DFT results

Within r²SCAN, a (11-20) film of CaAlSi (about 10 Å thick (on the ordered crystal's own axes), with Ba for the outermost Ca) is found to have a workfunction of 3.12 eV.